At the LAK level, Hf2ZrW3N6 (space group P3) (remark: doubtful: it includes the strain energy of another functional's geometry) shows a mixing energy relative to HfWN2 and ZrWN2 in the P-6 structure of 2.168 meV/atom.